Within hybrid DFT (HSE06), a (1 1 0) slab of tetragonal MoRu₂Si (molybdenum ruthenium silicide) (P4/mmm) (slab thickness = 8.1 Å) is found to have a density of states within about 0.2 eV of the Fermi level of 0.419 states/eV per atom.
Within PBEsol+DMFT, a neutral Mn vacancy in Mg3MnN3 (P3) (42-atom cell) is found to have a largest lasting moment of a d shell in the paramagnet of 2.107 μB and a largest instantaneous moment of a d shell of 2.548 μB.
The Ge_In⁰ defect in trigonal BaInGe (barium indium germanide) (P3m1) (simulation box of 27 atoms) was studied in DFT (r2SCAN), where its density of states within about 0.4 eV of the Fermi level equals 0.426 states/eV per atom.
monoclinic intermetallic Au₇Ag₃ (C2/m) was studied in WC, where its calculated band gap equals 0.00 eV.
The V_Sb⁰ defect (site 2 of 3) in trigonal Sb₃Te₂S (P3̄m1) (48-atom simulation cell, with respect to the elemental phases) was studied in DFT (LDA) (remark: doubtful: it includes the strain energy of another functional's geometry), where its formation energy equals 1.73 eV.
Within r2SCAN+rVV10, the Ni_Au defect in orthorhombic intermetallic La₂Au (Pnma) (on 1 of 8 sublattice sites) is found to have a substitution energy of 1.26 eV.
Within DFT (r2SCAN), the Nb_Sb defect in cubic CuSbF₆ (Fm3̄m) (on 1 of 4 sublattice sites) (remark: doubtful: the cells may differ in a second way, such as a distortion that only some of them made, so their differences needn't come from the stated change) is found to have a lattice constant a of 7.766 Å and a change in volume per atom of -11.18 %.
A (1 0 0) slab of tetragonal intermetallic CoGa₂ (I4/mmm) (slab thickness = 7.9 Å) was studied in WC, where its calculated band gap equals 0.00 eV.
Within DFT (r2SCAN), a (1 0 0) slab of tetragonal intermetallic Au₂Zn₂In (I4/mmm) (slab thickness = 9.2 Å) is found to have a surface energy of 0.84 J/m2.
The V_Ir⁰ defect (next to 7 Hf and 4 Ir) in triclinic intermetallic Hf₆Ir₅Rh (P1̄) (24-atom simulation cell, with respect to the elemental phases) was studied in DFT (LDA) (remark: doubtful: it includes the strain energy of another functional's geometry), where its formation energy equals 2.94 eV.
Within hybrid DFT (HSE06), the Al_Ag defect in L12 InAg₃ (on 1 of 24 sublattice sites) (remark: doubtful) is found to have a substitution energy of 0.08 eV.
trigonal ordered PbHgSe₀.₅S₁.₅ (P3m1) was studied in PET-MAD-S 1.6 (machine-learned potential), where its shear modulus (Hill average) equals 12.37 GPa, its Young's modulus (Hill average) equals 33.90 GPa, its elastic constant C11 equals 66.31 GPa, its elastic constant C12 equals 31.28 GPa, its elastic constant C13 equals 32.27 GPa and its elastic constant C33 equals 68.46 GPa.
The As_W defect in tetragonal W₂B (tungsten boride) (I4/mcm) (on 1 of 16 sublattice sites) was studied in DFT (r2SCAN), where its substitution energy equals 2.96 eV.
The V_Zn⁰ defect in hexagonal intermetallic La₆RhZn₂ (P6̄2m) (simulation box of 27 atoms) was studied in vdW-DF2, where its density of states within about 0.4 eV of the Fermi level equals 1.323 states/eV per atom.
Li substituting for Ir in IrO2 (P42/mnm) (1 in 8) was studied in BLYP, where its density of states within about 0.4 eV of the Fermi level equals 0.485 states/eV per atom.
Within r2SCAN+D3(BJ), the Cd_Cl⁰ defect in trigonal CsScCdCl₆ (cesium scandium cadmium chloride) (P312) (27-atom simulation cell, with respect to the elemental phases) is found to have a formation energy of 4.64 eV.